Calculations on Na6S5O in P31m (-1.5% biaxial strain in the (0001) plane) with BLYP yield a cell volume per atom of 23 Å³ per atom.